Simulation summary

NbO-type tungsten mononitride / DFT (r2SCAN) / interband part of Im ε(ω) at a photon energy of 3 eV 25 / interband part of Im ε(ω) at a photon energy of 5 eV 11